DFT results

Calculations on tetragonal Cd$_2$SnS$_2$Se (#107) with SCAN+rVV10 yield a density of states within about 0.2 eV of the Fermi level of 0.116 states/eV per atom.

Calculations on C15 PbAu$_2$ (under biaxial strain of -1.5% in the (001) plane) with EAM (force field) (remark: without LO-TO splitting) yield a top optical phonon of 132 cm⁻¹.

With PBEsol, we obtain for orthorhombic Co$_5$Ge$_3$ (#65) (under biaxial strain of +1.2% in the (010) plane) a density of states within about 0.2 eV of the Fermi level of 0.666 states/eV per atom, a spin polarisation near the Fermi level of -7.57 %, a largest spin moment on one atom of 0.515 μB, an energy relative to the unstrained cell of 3.493 meV/atom and a mean in-plane stress, positive in tension of 4.199 GPa.

Calculations on tetragonal Pt$_5$ScSb (#123) (+3.6% uniaxial deformation along [100], cell otherwise fixed) with HISS+SOC yield a density of states within about 0.2 eV of the Fermi level of 0.098 states/eV per atom, an energy relative to the unstrained cell of 18.30 meV/atom and a uniaxial stress, positive in tension of 9.318 GPa.

With HSE06, we obtain for orthorhombic InLi$_2$BS$_4$ (#39) a calculated band gap of 3.31 eV.

Calculations on cubic Hg$_3$PbS$_4$ (#215) with PBEsol yield a calculated smallest direct gap of 1.307 eV.

Calculations on orthorhombic Au$_2$Li$_2$Mg$_6$Ba (#38) with PBEsol yield a volume of 23.0 Å³ per atom.

Calculations on triclinic C$_{20}$H$_{16}$Cl$_4$Cu$_4$P$_4$ (#2) with HSE06+D3(BJ) (remark: doubtful) yield a hole mass (harmonic mean over directions) of 4.540 m_e.